Within PBEsol, the point defect As(Si) in Zr₂Si (I4/mcm, no. 140) (1 out of 8) is found to have an a of 6.552 Å, a c of 5.285 Å, a mean dopant-site bond length (CN = 10) of 2.789 Å and a change in average atomic volume of 0.161 %.
a (110)-oriented cubic PdSe₂ surface (8.8 Å slab) was studied in LDA, where its mean density of states in a window of roughly ±0.2 eV centred on EF equals 0.582 states/eV per atom.